Computed values

CoNiCu2 (space group P-6m2) by DFT-PBEsol => V/N 10.8 A^3/atom
CuPtPTe2 (space group Cmc21, no. 36) by LAK => electronic DOS in a window of about ±0.2 eV centered on the Fermi energy 0.189 states/eV per atom
Sb2B2PAs3 (space group Cm, no. 8) by PET-OMat-S (machine-learned potential) => V/N 20.8 A^3/atom
GdNiIn4Ge2 (space group R-3m) by MACE-MPA-0 (machine-learned potential) => formation energy -0.26 eV/atom
SnCdPb4S6 (space group P2/m, no. 10) by MS-PBEl (remark: doubtful: it includes the strain energy of another functional's geometry) => formation energy -0.40 eV/atom
AgSbSe2 (silver antimony selenide) (space group R-3m, no. 166) by PET-OMat-S (machine-learned potential) => Hill-averaged shear modulus GH 18.87 GPa, aggregate Young's modulus Y (VRH) 50.98 GPa, c11 89.75 GPa, c12 45.35 GPa, c13 45.08 GPa, c33 67.35 GPa
Zn3MgSeTe3 (space group R3m, no. 160) by SG4 => V/N 27.5 A^3/atom
Fe2CrS4 (space group P-1, no. 2) by DFT-PBEsol (remark: doubtful) => V/N 13.0 A^3/atom
HfPd8 (space group I4/mmm) by DFT-PBEsol => electronic DOS in a window of about ±0.2 eV centered on the Fermi energy 0.948 states/eV per atom
BiCu2LaO2Te2 (space group Cmm2, no. 35), Cmm2 site ordering by DFT-r2SCAN => formation energy -1.37 eV/atom
V2Ag2MgBaO8 (space group P-3, no. 147) by LAK => CBM effective mass 0.86 m_e
Nb2RuCu (space group P4/mmm, no. 123) by PET-OMat-S (machine-learned potential) (remark: without LO-TO splitting) => maximum zone-center phonon frequency (no LO-TO splitting) 211 cm^-1